Calculated properties

crystal & space group & functional & gap slope with pressure [meV/GPa] & computed gap slope with log volume [eV] & computed least direct gap slope with log volume [eV] & log moment slope with log volume & hydrostatic bulk modulus [GPa] \\
\hline
SrCa2CoF8 & P2/m & r²SCAN+U & 30.7 & -2.59 & -2.67 & 0.03 & 84.3 \\